Simulation summary

1. hydroxylated alpha-phase Al$_2$O$_3$ (0001) with 15.3 × 10¹⁴ bridging OH groups per cm², O atom (bonded to C and Sn; accepting an H bond from O; one of 4 alike) of intact adsorbed Sn(OMe)4, θ = 0.73 nm⁻²: r2SCAN+rVV10 r(O-C) 1.42 angstrom, r(O-Sn) 1.99 angstrom, length of the hydrogen bond accepted from oxygen, measured between H and the acceptor 2.15 angstrom, Δz above the uppermost heavy atom of the adsorbate-free surface 2.8 angstrom
2. wurtzite zinc oxide (space group P6$_3$mc, #186), C$_{O}$ defect, charge -1, spin 1/2, about C1 symmetry, nucleus: O with 4 Zn at 1.95 to 2.03 Å, 3.22 Å from the atom with the most spin: r2SCAN on HSE06 geometries ¹⁷O quadrupole coupling constant 0.49 MHz, local spin population from Voronoi analysis 0.029 electrons